Calculated properties

With GGA-PBEsol, we obtain for tetragonal Sc$_3$Ga$_2$N$_5$ (No. 119) an electron effective mass of 0.81 m_0.
Calculations on monoclinic L-histidine (C$_6$H$_9$N$_3$O$_2$) with rVV10 yield an electron effective mass of 3.94 m_0.
Calculations on a sheet of Ge$_3$S$_4$Se$_2$ with r²SCAN (remark: doubtful: the gap is so narrow that the bands may be inverted) yield an electron effective mass of 0.28 m_0.
With vdW-DF-C09, we obtain for orthorhombic Ba$_3$SSe$_2$ (No. 71) (under +4.5% shear between [001] and [100]) (remark: doubtful) an electron effective mass of 0.39 m_0.
Calculations on monoclinic Mo$_3$WO$_{12}$ (No. 8) ((001) biaxial strain, ε$_∥$ = +3%, ε$_⊥$ = 0) with r2SCAN+rVV10 (remark: doubtful) yield an electron effective mass of 1.31 m_0.
Calculations on trigonal Li$_2$ReBr$_6$ (No. 162) with r²SCAN (remark: not the ground state; doubtful) yield an electron effective mass of 2.30 m_0.
With r²SCAN, we obtain for triclinic MgPb$_3$TeS$_2$Se (No. 1) (at p = 0.5 GPa) an electron effective mass of 0.28 m_0.
With GGA-PBEsol, we obtain for cubic La$_3$Li$_3$Bi$_4$ (No. 220) an electron effective mass of 0.39 m_0.
With TASK, we obtain for wurtzite ZnTe (P63mc) (+1.5% biaxial strain in the (11-20) plane) an electron effective mass of 0.15 m_0. Measurements on unstrained ZnTe (phase not stated) find an electron mass of 0.122 m_e (3.5 K, cyclotron resonance).
With r²SCAN, we obtain for cubic Ca$_2$ScAsO$_6$ (No. 225) an electron effective mass of 0.54 m_0.
With v2-sregTM, we obtain for orthorhombic Mg$_2$Zn$_2$SSe$_2$Te (No. 38) an electron effective mass of 0.20 m_0.
Calculations on monoclinic KAuTeSe$_2$ (No. 15) with HSE yield an electron effective mass of 0.28 m_0.